First-principles data

## N vacancy in a stack of orthorhombic Hf0.5Zr0.5O2 between TiN(111) electrodes with 5.6 more O per nm², 3.5 angstrom beneath interface no. 1 within the electrode, bonding partners 6 Ti, 6.3×10¹³ per square centimetre
DFT-HSE06 results
remark: one site in one model; run without spin; not checked against measurements
defect formation energy for electrons exchanged with the electrode Fermi level, with respect to N₂ molecules: 2.66 eV

## gaseous AsCl3, name: arsenic trichloride
CCSD(T)//ωB97X-D3(BJ) results
vertical IP: 10.79 eV